Q: What does DFT-PBEsol give for diffusion of the N self-interstitial along the (10-13) twin boundary in WC-type TaN (remark: not checked against measurements)?
A: The defect segregation energy, E_seg, from the TaN bulk to the boundary (negative for attraction) is -4.42 eV.